According to RPBE-D3(0) on r2SCAN+rVV10 geometries, one NH3 molecule on free-standing graphene with a six-atom hole (one ring) (remark: r2SCAN+rVV10 missed its lab check on the few such cases measured; one such state, which may not be the lowest) has an energy relative to the free gas (dissociated and chemisorbed) of -8.12 eV.

According to r2SCAN+rVV10, a single H$_2$S molecule on pristine unsupported hexagonal BL SiO$_2$ (remark: r2SCAN+rVV10 missed its lab check on the few such cases measured) has an E$_{TS}$ − E$_{sheet}$ − E$_{gas}$ for permeation of 2.04 eV, an E(physisorbed system) − E(clean surface) − E(free adsorbate) of -0.165 eV, an adsorption energy in the well inside the pore (vs. free gas, negative if bound) of 0.293 eV, an activation energy for permeation from the physisorbed state of 2.20 eV and an energy barrier from the in-pore well to the highest point of the permeation path of 1.74 eV.

According to rev-vdW-DF2 on r2SCAN+rVV10 geometries, one N2 molecule on free-standing monolayer 1H-MoS2 with one Mo vacancy (remark: r2SCAN+rVV10 missed its lab check on the few such cases measured; one such state, which may not be the lowest) has an energy relative to the free gas (chemisorbed) of 2.55 eV.

At the RPBE-D3(0) on r2SCAN+rVV10 geometries level, one Ne atom on free-standing graphene with a six-atom hole (one ring) (remark: r2SCAN+rVV10 missed its lab check on the few such cases measured; partly strain, at r2SCAN+rVV10's lattice constant) shows an E$_{TS}$ − E$_{sheet}$ − E$_{gas}$ for permeation of 0.173 eV and an activation energy for permeation from the physisorbed state of 0.218 eV.

According to RPBE-D3(0) on r2SCAN+rVV10 geometries, one He atom on free-standing graphene with a ten-atom hole (two fused rings) whose 8 rim atoms each carry one H (remark: r2SCAN+rVV10 missed its lab check on the few such cases measured; partly strain, at r2SCAN+rVV10's lattice constant) has an E$_{TS}$ − E$_{sheet}$ − E$_{gas}$ for permeation of 0.060 eV and an activation energy for permeation from the physisorbed state of 0.097 eV.

According to HSE06-D3(BJ) on r2SCAN+rVV10 geometries, one H2O molecule on free-standing monolayer h-BN with a divacancy (remark: r2SCAN+rVV10 missed its lab check on the few such cases measured; bonds of the sheet break open; one such state, which may not be the lowest) has an energy relative to the free gas (dissociated and chemisorbed) of -9.77 eV.

According to rev-vdW-DF2 on r2SCAN+rVV10 geometries, a lone He atom on a substrate-free monolayer of hexagonal BN with one vacant N site (the relaxed defect's two sides differ, and one is called the upper) (remark: r2SCAN+rVV10 missed its lab check on the few such cases measured; partly strain, at r2SCAN+rVV10's lattice constant) has an E$_{TS}$ − E$_{sheet}$ − E$_{gas}$ for permeation of 3.61 eV and a barrier to pass through the sheet from its physisorption well on the upper side of 3.63 eV.

According to rev-vdW-DF2 on r2SCAN+rVV10 geometries, one He atom on free-standing monolayer 1H-MoS2 with one Mo vacancy (remark: r2SCAN+rVV10 missed its lab check on the few such cases measured; partly strain, at r2SCAN+rVV10's lattice constant) has an E$_{TS}$ − E$_{sheet}$ − E$_{gas}$ for permeation of 1.37 eV, an activation energy for permeation from the physisorbed state of 1.38 eV and an energy barrier from the in-pore well to the highest point of the permeation path of 0.64 eV.

According to r2SCAN+rVV10, a single Ne atom on a pristine freestanding h-BN monolayer (remark: r2SCAN+rVV10 missed its lab check on the few such cases measured; bonds of the sheet break open) has an E$_{TS}$ − E$_{sheet}$ − E$_{gas}$ for permeation of 11.99 eV and an activation energy for permeation from the physisorbed state of 12.04 eV.

According to RPBE-D3(0) on r2SCAN+rVV10 geometries, one O2 molecule on free-standing monolayer 1H-WSe2 with two Se vacancies, one in each face and as close as they can be (remark: r2SCAN+rVV10 missed its lab check on the few such cases measured; one such state, which may not be the lowest) has an energy relative to the free gas (dissociated and chemisorbed) of -7.89 eV.

At the rev-vdW-DF2 on r2SCAN+rVV10 geometries level, one Xe atom on free-standing monolayer h-BN with a six-atom hole (one ring) whose 6 rim atoms each carry one H (remark: r2SCAN+rVV10 missed its lab check on the few such cases measured; partly strain, at r2SCAN+rVV10's lattice constant) shows an E$_{TS}$ − E$_{sheet}$ − E$_{gas}$ for permeation of 2.64 eV and an activation energy for permeation from the physisorbed state of 2.79 eV.

At the r2SCAN+rVV10 level, one Ar atom on free-standing graphene with a ten-atom hole (two fused rings) whose 8 rim atoms each carry one H (remark: r2SCAN+rVV10 missed its lab check on the few such cases measured) shows an E$_{TS}$ − E$_{sheet}$ − E$_{gas}$ for permeation of 0.273 eV, an E(physisorbed system) − E(clean surface) − E(free adsorbate) of -0.121 eV and an activation energy for permeation from the physisorbed state of 0.39 eV.

According to RPBE-D3(0) on r2SCAN+rVV10 geometries, one Ar atom on free-standing monolayer h-BN with a triangular nine-atom hole (six B and three N) whose 9 rim atoms each carry one H (remark: r2SCAN+rVV10 missed its lab check on the few such cases measured; partly strain, at r2SCAN+rVV10's lattice constant) has an E$_{TS}$ − E$_{sheet}$ − E$_{gas}$ for permeation of 0.045 eV and an activation energy for permeation from the physisorbed state of 0.177 eV.

According to rev-vdW-DF2 on r2SCAN+rVV10 geometries, one He atom on free-standing monolayer 1H-WS2 with two S vacancies, one in each face and as close as they can be (remark: r2SCAN+rVV10 missed its lab check on the few such cases measured; bonds of the sheet break open; partly strain, at r2SCAN+rVV10's lattice constant) has an E$_{TS}$ − E$_{sheet}$ − E$_{gas}$ for permeation of 4.68 eV and an activation energy for permeation from the physisorbed state of 4.71 eV.